First-principles data

According to LDA, wurtzite AlN with Zn on 16.7% of the cation sites and Ge on 16.7% of the cation sites (stress-free, one quasi-random Al32Zn8Ge8N48 cell, single domain) (remark: not checked against measurements) has a stiffness matrix element C11 of 365 GPa, a stiffness matrix element C12 of 137 GPa, a stiffness matrix element C13 of 107 GPa, a stiffness matrix element C33 of 376 GPa and a stiffness matrix element C44 of 99 GPa. According to PBE0-D3(BJ), the gas-phase reaction ZnMeBr → ZnMe + Br has a BDE_298 of 395.8 kJ/mol and a reaction entropy ΔSr (298 K, 1 bar) of 129 J/(mol K). According to r²SCAN+rVV10, the reaction N-H* + N-SiH(NMe2)2* → (N)2SiH(NMe2)* + HNMe2 (later ligand exchange; following N-H* + SiH(NMe2)3 → N-SiH(NMe2)2* + HNMe2; the grafted Si is bonded to one NH of the surface) on β-Si₃N₄(0001) terminated with 6.0 NH₂ and 6.0 NH groups per nm² (1.50 nm² surface cell) has a ΔE_ZPE of activation of 0.05 eV. According to r2SCAN, P substituting for Cu at the unstable stacking fault for 1/6[112̄] slip on (111) in Cu (copper) (Fm3̄m, No. 225) has a Bader charge of P at the site nearest the fault plane of -0.57 e, a d_min(P–X) at the site nearest the fault plane, X = any neighboring atom of 2.459 angstrom, a Bader charge on P in the bulk-like region far from the fault of -0.57 e, a shortest bond length of P in the bulk-like region away from the fault of 2.528 angstrom and a relaxation volume far from the fault of 1.3 Å3.